Computed values

DFT-LDA run on rhombohedral CdMgS5Zn3 (R3m, No. 160) finished: lattice constant a = 3.845 Å, lattice constant c = 47.59 Å, density = 4.032 g/cm³, mean distance to the nearest neighbour = 2.326 Å